Calculated properties

Formula  Symmetry  Case  Method  Remark  Result
Na₂CdSnBr₆  R3  neutral vacant bromine site (site 2 of 2), 30-atom cell  DFT-PBEsol  doubtful  total magnetic moment per cell 0.094 Bohr magnetons; largest on-site spin moment 0.024 Bohr magnetons
HfAuAl  F-43m  neutral Al-on-Au antisite, 48-atom cell  DFT-r2SCAN  doubtful: the moment doesn't fit the electron count, so bands are partly filled on this k-mesh  total magnetic moment per cell 1.249 Bohr magnetons; largest on-site spin moment 0.080 Bohr magnetons
ZrS₃  P2₁/m  substitutional silver impurity at the zirconium site, 1 in 8  r2SCAN+D3(BJ)  -  total magnetic moment per cell 0.999 Bohr magnetons; largest on-site spin moment 0.148 Bohr magnetons
CsFeI4  P21/c  Se substituting for I (site 4 of 4), 1 in 16  DFT-PBEsol  not the ground state  total magnetic moment per cell 19 Bohr magnetons; largest on-site spin moment 3.548 Bohr magnetons
MgZnSiO4  C2/m  neutral Mg vacancy (site 1 of 2), 28-atom cell  DFT-PBEsol  -  total magnetic moment per cell 1.921 Bohr magnetons; largest on-site spin moment 0.177 Bohr magnetons
4H-ZnS  -  substitutional zirconium impurity at the zinc site (site 2 of 2), 1 in 16  TM  doubtful: the moment doesn't fit the electron count, so bands are partly filled on this k-mesh  total magnetic moment per cell 1.889 Bohr magnetons; largest on-site spin moment 1.048 Bohr magnetons
Zn2InAl3O8  R-3m  Cd substituting for In, 1 in 4  r2SCAN+rVV10  -  total magnetic moment per cell 1 Bohr magnetons; largest on-site spin moment 0.119 Bohr magnetons
kesterite Cu₂ZnSnS₄  -  substitutional cobalt impurity at the zinc site, 1 in 4  r2SCAN+rVV10  -  total magnetic moment per cell 3 Bohr magnetons; largest on-site spin moment 2.253 Bohr magnetons
Ag₃VSe₄  P4̄3m  neutral silver self-interstitial, 32-atom cell  DFT-r2SCAN  -  total magnetic moment per cell 1 Bohr magnetons; largest on-site spin moment 0.479 Bohr magnetons
TaV3Te8  P-6m2  As substituting for Te (site 4 of 4), 1 in 24  r2SCAN+D3(BJ)  doubtful  total magnetic moment per cell 11.79 Bohr magnetons
Cs₂MnF₂Cl₄  I4/mmm  neutral hydrogen interstitial, 36-atom cell  DFT-PBEsol  -  total magnetic moment per cell 13 Bohr magnetons; largest on-site spin moment 2.609 Bohr magnetons
ScInAl₂N₄  C2/m  substitutional lead impurity at the aluminum site, 1 in 8  DFT-PBEsol  doubtful  total magnetic moment per cell 0.167 Bohr magnetons; largest on-site spin moment 0.030 Bohr magnetons
GaAl₆P₄As₃  Imm2  substitutional germanium impurity at the phosphorus site (site 2 of 2), 1 in 8  DFT-PBEsol  doubtful  total magnetic moment per cell 0.191 Bohr magnetons; largest on-site spin moment 0.032 Bohr magnetons
gamma-CuMoO₄  -  substitutional fluorine impurity at the oxygen site (site 6 of 12), 1 in 24  DFT-PBEsol  -  total magnetic moment per cell 3 Bohr magnetons; largest on-site spin moment 0.554 Bohr magnetons
CoTeBr  Cm  neutral Co vacancy, 36-atom cell  r2SCAN+rVV10  -  total magnetic moment per cell 1 Bohr magnetons; largest on-site spin moment 0.399 Bohr magnetons
rhombohedral double perovskite Ba₂BiTaO₆  -  substitutional lanthanum impurity at the tantalum site, 1 in 4  mTASK  doubtful  total magnetic moment per cell 2.001 Bohr magnetons
chalcopyrite GaAlAs₂  -  neutral gallium-on-arsenic antisite defect, 40-atom cell  r2SCAN+D4  -  total magnetic moment per cell 2 Bohr magnetons; largest on-site spin moment 0.273 Bohr magnetons
elpasolite-type K₂LiFeF₆  -  substitutional chlorine impurity at the fluorine site, 1 in 24  DFT-PBEsol  -  total magnetic moment per cell 20 Bohr magnetons; largest on-site spin moment 4.027 Bohr magnetons
RbAgPtF₆  P312  neutral silver self-interstitial, 27-atom cell  DFT-PBEsol  doubtful  total magnetic moment per cell 0.407 Bohr magnetons; largest on-site spin moment 0.048 Bohr magnetons
Cs₄KLiFe₂F₁₂  R3̄m  substitutional manganese impurity at the iron site, 1 in 4  r2SCAN+rVV10  -  total magnetic moment per cell 19 Bohr magnetons; largest on-site spin moment 4.142 Bohr magnetons
CsO₃Cl  R3m  substitutional selenium impurity at the chlorine site, 1 in 7  DFT-PBEsol  -  total magnetic moment per cell 1 Bohr magnetons; largest on-site spin moment 0.192 Bohr magnetons
W₂Mo₂S₃Te₅  P3m1  substitutional antimony impurity at the sulfur site (site 3 of 3), 1 in 12  DFT-r2SCAN  doubtful: the moment doesn't fit the electron count, so bands are partly filled on this k-mesh  total magnetic moment per cell 0.779 Bohr magnetons; largest on-site spin moment 0.086 Bohr magnetons
KCaBr₃  R3̄  neutral vacant calcium site, 30-atom cell  DFT-r2SCAN  -  total magnetic moment per cell 1.999 Bohr magnetons; largest on-site spin moment 0.246 Bohr magnetons
MgCO₃  P321  neutral vacant magnesium site (site 1 of 2), 45-atom cell  optB88-vdW  -  total magnetic moment per cell 2 Bohr magnetons; largest on-site spin moment 0.172 Bohr magnetons